Within r2SCAN, AgZnPS2O2 (C2) is found to have an electron effective mass of 0.33 mₑ.
Rb2ZnF2I2 (I4/mmm) was studied in r2SCAN, where its electron effective mass equals 0.43 mₑ.
LaAlTiO5 (C2/c) (in the LaAlSiO5 lattice) was studied in r2SCAN (remark: doubtful), where its electron effective mass equals 3.88 mₑ.
Within rSCAN, SnS (P21/m) (biaxial ε∥ = +1%, (001) plane) is found to have an electron effective mass of 0.22 mₑ. As measured, unstrained SnS (Pnma) has an electron mass of 0.45 m_e (density-of-states, approximate).
Within SCAN, Na2PtC6N6 (P-31m) (biaxial ε∥ = +1.5%, (0001) plane) is found to have an electron effective mass of 3.43 mₑ.
2H-WSe2 (shear strain of +1.12% between the [1-100] and [11-20] directions) was studied in LDA (remark: doubtful), where its electron effective mass equals 0.45 mₑ.
Within TASK, BaGe3Te4 (Pm) ((100)-plane biaxial strain: +1.5%, cell clamped out of plane) is found to have an electron effective mass of 0.36 mₑ.
cyclohexasulfur (S) (at 1.5 gigapascals) was studied in r²SCAN+D3(BJ) (remark: doubtful), where its electron effective mass equals 0.79 mₑ.
Within PBEsol, MgGeTeO6 (P312) is found to have an electron effective mass of 0.35 mₑ.
Within PBEsol, Mg2Zn3S2Te3 (R3m) is found to have an electron effective mass of 0.17 mₑ.
Within HSE06, Cd3S2Se (R3m) is found to have an electron effective mass of 0.15 mₑ.
Within LDA, CO2 (R-3c) (at 1 gigapascals) is found to have an electron effective mass of 0.73 mₑ.
Within r2SCAN, chalcopyrite CuAlS2 (biaxial ε∥ = +1%, (001) plane) is found to have an electron effective mass of 0.43 mₑ. As measured, unstrained CuAlS2 (I-42d) has an electron mass of 0.12 m_e (single crystal, exciton reflectivity analysis).
monoclinic Ga2S3 (Cc) (shear strain of +3.38% between the [001] and [010] directions) was studied in PBEsol, where its electron effective mass equals 0.22 mₑ.
Within r2SCAN, Mg2Cd2HgTe5 (Cm) (+2% biaxial strain in the (001) plane) is found to have an electron effective mass of 0.13 mₑ.
YHCl2 (P63/mmc) (+1% strain along [1-100], no Poisson relaxation) was studied in r²SCAN+D3(BJ), where its electron effective mass equals 1.71 mₑ.
Within SCAN+rVV10, ordered Ba0.8Sr0.2O (I4/m) (remark: doubtful) is found to have an electron effective mass of 0.51 mₑ.
Within HSE06+D3(BJ), C4H11NO2 (P21/c) is found to have an electron effective mass of 1.15 mₑ.
Within r²SCAN+D3(BJ), C12H12N2Te2 (P-1) (at 6 gigapascals) is found to have an electron effective mass of 0.74 mₑ.
Ta4Ir5P5 (I-4) (at 6 gigapascals) was studied in PBEsol (remark: doubtful), where its electron effective mass equals 0.49 mₑ.
Within PBEsol, Rb2CaMgSb2 (Ima2) is found to have an electron effective mass of 0.18 mₑ.
Sr2ZrO2S2 (I4/mmm) was studied in r2SCAN, where its electron effective mass equals 0.80 mₑ.
Within HSE06+D3(BJ), C16H6Cl2N4 (P21/c) (at 1.5 gigapascals) is found to have an electron effective mass of 2.01 mₑ.
Within r²SCAN+SOC, Be2Zn3S3Te2 (R3m) is found to have an electron effective mass of 0.23 mₑ.
Ag2HfSO6 (Fm-3m) was studied in PBEsol, where its electron effective mass equals 0.31 mₑ.
As2SeS2O2 (C2/c) was studied in rev-vdW-DF2, where its electron effective mass equals 0.47 mₑ.
Within GFN1-xTB (tight binding), SnSi5C6 (R3) is found to have an electron effective mass of 0.62 mₑ.
YbIn2O4 (C2/m) was studied in PBEsol (remark: doubtful: it relaxed to a cell whose proportions differ from the given one's by over 8%), where its electron effective mass equals 0.20 mₑ.
Within r²SCAN+D3(BJ), C7H8S (P21) (at 6 gigapascals) (remark: doubtful) is found to have an electron effective mass of 1.60 mₑ.
ordered Ba0.75Ca0.25O (Cmmm) was studied in LDA, where its electron effective mass equals 0.51 mₑ.
Within r2SCAN, TaO2 (I41/a) (+3% shear strain between [110] and [001]) is found to have an electron effective mass of 1.37 mₑ.
Within r2SCAN, Y4SSe5 (C2/m) is found to have an electron effective mass of 0.41 mₑ.